First-principles data

crystal & symmetry & lab value & method & result \\
\hline
α-cristobalite SiO2 & P41212 & SiO2 (phase not stated): band gap 9.0 eV (300 K) & PBE0@PBE & calculated maximum gap around the Fermi energy 8.193 eV; calculated occupied-unoccupied gap 8.193 eV \\
In8Se5S3 & #8 & - & PBE+D3(BJ) & mean interlayer distance 8.198 Å \\